First-principles data

At the r2SCAN+rVV10 level, a surface Cu atom (bonded to H and 9 Cu; level with the adsorbate-free surface's top heavy atom; one of 3 alike) beside adsorbed atomic H on bare Cu(111) (coverage 1.14 per nm²) shows a d_Cu-H of 1.72 Å, a shortest Cu-Cu bond distance of 2.51 Å and a maximum bond distance r_max(Cu–Cu) of 2.55 Å.